compound & space group & case & method & remark & result \\
\hline
Ga-doped Ge with a doping level of 10^18 cm⁻³ and a growth temperature of 900 °C & - & - & VASP (PBEsol) & an upper limit & log10 of the compensating charge concentration in cm⁻³ 12 \\
KAs4O6Cl & No. 42 & - & vdW-DF3-opt2 & - & density ρ 2.96 g/cm3; decomposition energy (negative if stable) 182 meV/atom \\
post-anneal Si (32 nm layer with [P] = 1×10²¹ cm⁻³, substrate [B] = 5×10¹⁸ cm⁻³, T = 1180 °C, t = 0.001 s) & - & - & our DFT code (PBEsol) & - & Rs 155 Ω/sq; active surface doping concentration 35.4 10¹⁹ cm⁻³ \\
Li2Ca3Mg2F12 & No. 142 & - & r2SCAN & - & volume per atom 12.3 A^3/atom \\
Si: silicon with 3 Si added, structure 8a248c & - & - & our DFT code (PBEsol) & - & relative energy (starting structure = 0) -1.69 eV \\
LiCN (lithium cyanide) & No. 62 & - & r2SCAN+rVV10 & - & net magnetization 0.00 μB/atom \\
YNbSi & No. 129 & compare: mixture & LDA against the same mixture & - & formation energy with respect to competing phases (LDA) -13 meV/atom \\
La4Sn3Sb8 & C2/m & - & r2SCAN+rVV10 & - & density ρ 6.96 g/cm3; decomposition energy (negative if stable) -19 meV/atom; atomization energy per atom 4.17 eV/atom; DOS at EF 0.30 per eV per atom \\